Compound & Space group & Case & Theory & Result \\
\hline
ZrO2 & Pca21 & -1% biaxial strain in the (001) plane & r2SCAN meta-GGA & hole mass (harmonic mean over directions) 1.995 m_e; energy relative to the unstrained cell 3.210 meV/atom; mean in-plane stress, positive in tension -4.613 GPa \\
MnBi₂Se₂Te₂ & - & 2D slab & DFT (PBE) & hole mass (harmonic mean over directions) 0.263 m_e; largest spin moment on one atom 4.306 μB \\